Simulation summary

[SevenNet-l3i5 (machine-learned potential)] Sr2TiPt4Ga3 (P-4m2, tetragonal): bulk modulus = 98 GPa
[PBEsol] La3Co2NiSn3 (P-62m, hexagonal): bulk modulus = 94 GPa